DFT results

GGA-PBEsol gives the band of the rock of CH2 bonded to C and N (mixed with the rock of CH2 bonded to two C; the highest in wavenumber of 4 such; one mode per cell) at the reacting site after the step O-H* + SiMe3(NC4H8) → O-SiMe2(NC4H8)* + CH4 on hydroxylated α-cristobalite SiO2(101) (single silanols, 4.9 OH/nm²) (1.6 nm² cell) (remark: such values missed their lab check in r2SCAN+rVV10; the product may have lower forms) a harmonic vibrational frequency of 1061 cm-1.